tsumoite (bismuth monotelluride) was studied in r²SCAN+rVV10, where its localised surface plasmon Q factor (−ε_1/ε_2) for 633 nm light equals 0.00 and its optical reflectivity at a wavelength of 633 nm equals 66 %.
BaHgPb in #194 was studied in r²SCAN+rVV10, where its localised surface plasmon Q factor (−ε_1/ε_2) for 633 nm light equals 0.27, its optical reflectivity at a wavelength of 633 nm equals 55 %, its visible light transmittance of a film 10 nm thick equals 32 % and its polarization-dependent reflectance difference (633 nm) equals 25 points.
α-titanium nitride iodide in #59 was studied in r²SCAN, where its localised surface plasmon Q factor (−ε_1/ε_2) for 633 nm light equals 0.00, its optical reflectivity at a wavelength of 633 nm equals 34 %, its visible light transmittance of a film 10 nm thick equals 44 % and its polarization-dependent reflectance difference (633 nm) equals 7 points.
Within r²SCAN, CaBiI in P21/m is found to have a localised surface plasmon Q factor (−ε_1/ε_2) for 633 nm light of 0.54, an optical reflectivity at a wavelength of 633 nm of 60 % and a visible light transmittance of a film 10 nm thick of 74 %.
Within r²SCAN+rVV10, SrZnSb2 in #62 is found to have a localised surface plasmon Q factor (−ε_1/ε_2) for 633 nm light of 0.00, an optical reflectivity at a wavelength of 633 nm of 40 %, a visible light transmittance of a film 10 nm thick of 41 % and a polarization-dependent reflectance difference (633 nm) of 6 points.
Within r²SCAN, rocksalt tin monosulfide is found to have a localised surface plasmon Q factor (−ε_1/ε_2) for 633 nm light of 0.00, an optical reflectivity at a wavelength of 633 nm of 52 %, a visible light transmittance of a film 10 nm thick of 14 %, a polarization-dependent reflectance difference (633 nm) of 0 points, a mean imaginary relative permittivity ε″ due to interband transitions in the 800–2500 nm range of 14.9 and an average 700–1350 nm optical absorption per particle volume for a small spherical nanoparticle in water of 2.4 μm² per μm³.
Within r²SCAN, Ru2NbAl in #225 is found to have a localised surface plasmon Q factor (−ε_1/ε_2) for 633 nm light of 0.00, an optical reflectivity at a wavelength of 633 nm of 53 %, a visible light transmittance of a film 10 nm thick of 13 %, a polarization-dependent reflectance difference (633 nm) of 0 points, a mean imaginary relative permittivity ε″ due to interband transitions in the 800–2500 nm range of 11.2 and an average 700–1350 nm optical absorption per particle volume for a small spherical nanoparticle in water of 1.4 μm² per μm³.
Sr3Cu2Be2As4 in #164 was studied in r²SCAN, where its localised surface plasmon Q factor (−ε_1/ε_2) for 633 nm light equals 0.00, its optical reflectivity at a wavelength of 633 nm equals 39 % and its VLT of a 10 nm film equals 34 %.